Computed values

1. Bi1 Br6 Hg1 K1 (#149): r2SCAN+rVV10 volume per atom 35 A^3/atom
2. Ca1 I6 Mn1 Tl2 (#146): r2SCAN+U+rVV10 largest local spin moment inside an integration sphere 4.62 μB
3. Ba3 Bi2 O6 (#139): DFT-HSE06 calculated smallest direct band-gap energy E_g,dir 1.67 eV, calculated energy gap including spin-orbit interaction 1.02 eV, calculated minimum vertical band gap in the presence of SOC 1.30 eV
4. Rb2SiS4 (C2/m): r2SCAN+rVV10 shifted to the HSE06 gap long-wavelength index of refraction 1.98, electronic part of the relative permittivity (ε_el) 3.91, index of refraction at 589 nm 2.04, long-wavelength birefringence 0.262, birefringence at 589 nm 0.308, reciprocal dispersive power 21
5. TiNiRhGa (I-4m2): DFT-r2SCAN shear modulus 71.8 GPa, elastic modulus 192 GPa, Poisson's ratio ν 0.34, density ρ 8.73 g cm⁻³, bulk modulus under hydrostatic loading 199 GPa, elastic anisotropy index Aᵁ 1.9
6. Cs2 Pr1 Se4 Sm1 (#10): r2SCAN+rVV10 shifted to the HSE06 gap (remark: 4f levels left out) calculated onset energy in excess of the band gap E_g 0.51 eV, direct absorption onset at α = 10 μm⁻¹ 3.20 eV, absorption coefficient at 589 nm from direct transitions 0.00 per μm, ideal PCE at 0.5 μm absorber thickness (direct transitions only) 3.4 %
7. O12 Rb2 Ta3 U1 (#166): DFT-r2SCAN net spin magnetic moment including spin–orbit interaction 0.44 μB per formula unit
8. Ag5 Au3 (#65): DFT-r2SCAN density of electronic states at ε_F 0.24 per eV per atom